Task: estimate the r2SCAN+U result for triclinic CuNi9O10 in No. 2.
Answer: root mean square displacement (RMSD) of Cu along the crystallographic a axis at 298 K 0.063 angstrom, rms displacement of Cu along the b axis at 298 K 0.066 angstrom, rms displacement of Cu along c at 298 K 0.065 angstrom, root mean square displacement (RMSD) of Ni along the crystallographic a axis at 298 K 0.060 angstrom, rms displacement of Ni along the b axis at 298 K 0.062 angstrom and rms displacement of Ni along c at 298 K 0.062 angstrom

Q: What does DFT (r2SCAN) give for monoclinic BaWTeO5F2 in No. 14 (at 300 K)?
A: The median heat-carrier speed in the most thermally conductive direction is 1.3 km s⁻¹ and the median lifetime of phonons carrying heat along the best-conducting direction is 3.0 ps.

Task: estimate the DFT (r2SCAN) result for monoclinic SrNb2V2O11 in No. 8 (remark: has imaginary modes).
Answer: wavenumber of the most imaginary phonon mode -41 cm^-1, maximum phonon wavenumber 1015 cm^-1 and highest longitudinal-optic mode frequency at the Brillouin zone centre 1013 cm^-1

Task: estimate the DFT (r2SCAN) result for hexagonal Bi2Ge3O9 in No. 176.
Answer: thermal expansion coefficient along the a axis at 300 K 8.0 ×10⁻⁶ K⁻¹, b-axis CTE at 300 K 8.0 ×10⁻⁶ K⁻¹ and coefficient of thermal expansion (CTE) in the c direction at 300 K -2.5 ×10⁻⁶ K⁻¹

Task: estimate the r2SCAN + spin-orbit coupling result for free carriers (electrons) in monoclinic AsS2 in No. 4.
Answer: S at carrier concentration 1e+18 cm⁻³ and T = 600 K -591 μV/K, S at carrier concentration 1e+19 cm⁻³ and T = 600 K -394 μV/K, S at carrier concentration 1e+20 cm⁻³ and T = 600 K -210 μV/K and S at carrier concentration 1e+21 cm⁻³ and T = 600 K -70 μV/K

Q: What does r2SCAN + spin-orbit coupling give for free holes in orthorhombic AlSiP3 in No. 62 (remark: The undoped crystal's own electrons and holes change the coefficient by 10 μV/K or more up to 10¹⁸ per cm³ at 600 K and up to 10¹⁹ at 900 K, and the second set's often at heavier doping and lower temperature too. Those values hang on the gap, and on giving electrons and holes the same relaxation time. r2SCAN usually makes a gap too narrow. HSE06 gives these bands a gap of 0.87 eV)?
A: The S at carrier concentration 1e+18 cm⁻³ and T = 300 K is 509 μV/K, the S at carrier concentration 1e+19 cm⁻³ and T = 300 K is 314 μV/K, the S at carrier concentration 1e+20 cm⁻³ and T = 300 K is 136 μV/K and the S at carrier concentration 1e+21 cm⁻³ and T = 300 K is 18 μV/K.

Task: estimate the HSE06 + spin-orbit coupling result for free carriers (electrons) in orthorhombic CdAsP in No. 24.
Answer: S at carrier concentration 1e+18 cm⁻³ and T = 900 K -541 μV/K, S at carrier concentration 1e+19 cm⁻³ and T = 900 K -347 μV/K and S at carrier concentration 1e+20 cm⁻³ and T = 900 K -170 μV/K

Q: What does HSE06 + spin-orbit coupling give for free holes in monoclinic Sc3OsC4 in No. 12?
A: The maximum S²σ/τ at 300 K is 4.0 ×10¹⁰ W/(m K² s), the maximum S²σ/τ at 600 K is 10 ×10¹⁰ W/(m K² s) and the maximum S²σ/τ at 900 K is 15 ×10¹⁰ W/(m K² s).